{"formula": "tetragonal Nd4ZnS3", "sg": "#139", "xc": "r2SCAN", "excess of the states just below the Fermi level over those just above [%]": -8.8, "density of states on the side that has fewer [per eV per atom]": 0.35}
{"formula": "TaB", "sg": "Cmcm", "xc": "PBEsol", "excess of the states just below the Fermi level over those just above [%]": -19.9, "density of states on the side that has fewer [per eV per atom]": 0.16}